First-principles data

MN12-SX run on NaAlSeS (space group C2) finished: calculated band gap = 3.90 eV
HSE06 run on Ga2GeMgN4 (space group I-42m), uniaxial strain ∥ [001]: -1.5%, transverse dimensions constant finished: lowest optical phonon at the zone centre (negative if imaginary) = 213.3 cm⁻¹
vdW-DF3-opt1 run on BiBrS (space group P3m1) finished: calculated band gap = 1.55 eV; vs lab value: BiBrS (Pnma): optical gap 1.96 eV (optical absorption)
r2SCAN+rVV10 run on δ-Al3Ni2 (space group P-3m1) finished: density of states within about 0.2 eV of the Fermi level = 0.233 states/eV per atom